DFT results

formula; symmetry; system; method; result
orthorhombic SnCl₃Br; Pmn2₁; P = 4.5 GPa; HSE06+D3; "maximum first-shell bond length around chlorine 2.280 angstrom; volume change -29.43 %"
monoclinic SnCl₂; C2/m; (100) biaxial strain, ε = +1.2%; r²SCAN+rVV10; "maximum first-shell bond length around chlorine 2.910 angstrom; strain perpendicular to the (100) plane -2.112 %"
orthorhombic InCl; Cmcm; (001) biaxial strain, ε = +0.75%; DFT-r2SCAN; "maximum first-shell bond length around chlorine 3.151 angstrom; strain perpendicular to the (001) plane -0.775 %"
monoclinic FrBrCl; C2/m; P = 1 GPa; DFT-r2SCAN; "maximum first-shell bond length around chlorine 2.810 angstrom; volume change -8.017 %"
monoclinic La₄Se₃SCl₄; Pm; (001) biaxial strain, ε = +2.4%; DFT-r2SCAN; "maximum first-shell bond length around chlorine 3.806 angstrom; strain perpendicular to the (001) plane -1.746 %"
monoclinic PtCl₃I; C2/m; (001) biaxial strain, ε = +2.4%; rVV10; "maximum first-shell bond length around chlorine 2.484 angstrom; strain perpendicular to the (001) plane -3.768 %"
RbTaSCl4; C2; -1% biaxial strain in the (010) plane; DFT-PBEsol; "maximum first-shell bond length around chlorine 2.363 angstrom; strain perpendicular to the (010) plane 0.857 %"
monoclinic ClF; P2₁/c; P = 4.5 GPa; HSE06+D3; "maximum first-shell bond length around chlorine 1.626 angstrom; volume change -25.18 %"